{"compound": "monoclinic Ta2Pd4Au3", "space_group": "C2/m", "system": "(100)-oriented surface, 8.4 Å thick film", "method": "PBEsol", "WF [eV]": 4.18}
{"compound": "tetragonal Ti2TaGe", "space_group": "P4/mmm", "system": "(110)-oriented surface, 4.7 Å thick film", "method": "PBEsol", "WF [eV]": 4.48}
{"compound": "Ca3Ga2Ge2", "space_group": "Immm", "system": "(010) surface, 11.1 Å film", "method": "PBEsol", "WF [eV]": 3.58}
{"compound": "monoclinic Sc5AsSe5", "space_group": "C2/m", "system": "(100)-oriented surface, 11.4 Å thick film", "method": "r2SCAN", "WF [eV]": 3.68}